Simulation summary

[r2SCAN+rVV10] P21/m TiS3(001) on Fd-3m Ge(111): work of separation = 0.744 J/m², shortest distance across = 2.28 Å, interface dipole = 0.857 eV
[r2SCAN+rVV10] hexagonal Ta2GaC(0001)/hexagonal Mg(0001) stack, fit 2: work of separation = 3.01 J/m², shortest distance across = 2.97 Å, contact potential = 1.16 eV
[r2SCAN+rVV10] cubic Ca(111)/trigonal BaMg2As2(0001) stack (remark: this method failed a lab check: work of separation): work of separation = 0.966 J/m²
[r2SCAN+rVV10] P4/mmm FePt(001) on Fd-3m ZnAl2O4(110), fit 2 (remark: this method failed a lab check: work of separation): work of separation = 2.09 J/m²